crystal, space group, case, theory, "net atomic charge of Zn from Bader analysis, defect charge state +2 [e]", "net atomic charge of Zn from Bader analysis, defect charge state +1 [e]", "net atomic charge of Zn from Bader analysis, defect charge state 0 [e]"
Al4Sb3As, P-43m, "interstitial Zn, an ordered alloy", r2SCAN+rVV10, 0.46, 0.22, -0.02
ordered AlSb0.5As0.5, P-4m2, "Zn interstitial, an ordered alloy", r2SCAN+rVV10, 0.53, 0.20, -0.10